{"formula": "In₂AlGa₃P₆", "sg": "P1, #1", "xc": "DFT (PBEsol)", "Vickers hardness (empirical model) [GPa]": 6.573, "aggregate compressional wave velocity V_P [km s⁻¹]": 5.745, "polycrystalline transverse sound velocity [km s⁻¹]": 3.243, "Debye temperature from elastic wave velocities [K]": 384.5}
{"formula": "Sn₂Si₄GeC", "sg": "Cmm2, #35", "xc": "DFT (PBEsol)", "Vickers hardness (empirical model) [GPa]": 6.611, "aggregate compressional wave velocity V_P [km s⁻¹]": 5.688, "polycrystalline transverse sound velocity [km s⁻¹]": 3.153, "Debye temperature from elastic wave velocities [K]": 382.2}